DFT results

[PBEsol] CSi3 (P-4m2): DOS within ~0.4 eV of E_F = 0.108 states/eV per atom
[PBEsol] KNbO3 (potassium niobium oxide) (P4mm), Ca_K, 25% Ca (remark: doubtful): total magnetic moment per cell = 0.247 Bohr magnetons, maximum local spin moment = 0.035 Bohr magnetons
[PBEsol] Ga2ZnMg6 (P-62m): volume = 19 Å³/atom
[HSE06] NiCoAs(10-10) surface (P-62m), 10.4 Å film: calculated band gap = 0.0 eV
[LDA] CoMnGe(10-10) surface (P63/mmc), 10.4 Å film (remark: doubtful: it includes the strain energy of another functional's geometry): surface energy = 2.5 J/m2
[HISS] AlIrTaLi(110) surface (F-43m), 15.1 Å film: WF = 3.9 eV
[r²SCAN+D3(BJ)] TiHf3S4Se4 (P-3m1): a = 3.641 angstrom, unit-cell parameter c = 24.03 angstrom
[r²SCAN+D3(BJ)] AuAsTe (Pca21), v_Te⁰, 24-atom cell: calculated E_LUMO − E_HOMO = 0.042 eV